Computed values

InAs (F-43m) with Mn on 3.12% of the In sites (5.6×10²⁰ cm⁻³) (periodic array of neutral dopants, at the undoped r2SCAN+rVV10 lattice, no spin-orbit coupling) was studied in DFT-r2SCAN (remark: not checked against measurements), where its ε̄_d(min) − EV of the Mn d level in the conduction band, minority spin equals 1.98 eV, its bottom of the minority-spin manganese d level in the conduction band above the valence band edge equals 1.73 eV, its upper edge of the minority-spin Mn d resonance in the conduction band relative to the VBM equals 2.38 eV, its minority-spin Mn d-level occupancy in the CB equals 0.0 % and its on-site Mn contribution to the minority-channel Mn d state in the conduction band equals 45 %.